Simulation summary

| compound | symmetry | system | expt. | functional | remark | max. atomic spin moment ms [μ_B] |
|---|---|---|---|---|---|---|
| Ba4TiCoO8 | Cmmm | - | - | HSE06 | - | 1.012 |
| Ag₂Cu₃F₈ (110) | C2/m | 15.3 Å slab | - | PBEsol+U | - | 0.759 |
| MnSe | P6₃/mmc | - | - | HISS | not the ground state | 4.462 |
| KFeF₃ | Pm3̄m | - | ordered moment 4.4 μB (perovskite, for Fe, neutron diffraction) | HSE06 | - | 3.746 |
| RuNbO₄ (110) | I4₁md | 4.8 Å slab | - | HSE06 | - | 0.719 |
| LiYbO₂ | - | slab cut parallel to the (001) plane, roughly 7 Å in thickness, outermost Yb sites occupied by Fe | - | PBEsol | - | 3.392 |
| KTl | P6₃/mmc | Au at the Tl position (site 1 of 2), 1 out of 16 | - | HSE06 | - | 0.108 |
| InMnI₃ (110) | C2/m | 8.5 Å slab | - | HSE12 | not the ground state | 4.591 |
| Ni₂PtF₈ (001) | C2/m | 8.3 Å slab | - | r²SCAN+rVV10 | not the ground state | 1.726 |
| CuP2O4H4 | P21/c | - | - | r²SCAN+D3(BJ) | - | 0.729 |
| CuSiO₃ | Pmma | - | - | r²SCAN+rVV10 | not the ground state | 0.723 |
| Sr₃NbFe₂O₉ | P3̄m1 | - | - | N12-SX | - | 3.824 |
| KLiRhF6 | P312 | (11-20) surface, 7.8 Å film | - | r2SCAN | - | 0.611 |
| kagome-staircase Ni₃V₂O₈ | - | Cu at the Ni position (site 2 of 2), 1 out of 6 | - | PBEsol | - | 1.446 |
| Cu₂InFeSe₄ (100) | I4̄2m | 14.1 Å slab | - | HSE06 | - | 3.855 |
| VP₂S₆ | R3 | two-dimensional crystal, 1-layer-thick film | - | r²SCAN+D3(BJ) | - | 1.362 |